Calculated properties

[PET-OMat-S (machine-learned potential)] rocksalt CdSe, mercury substitutional on cadmium, 1 in every 16 substituted: substitution energy E_sub = 0.88 eV
[PBEsol] MgZnSn2As4 [I-4, #82], indium substitutional on tin (site 1 of 2), 1 in every 10 substituted: substitution energy E_sub = 0.39 eV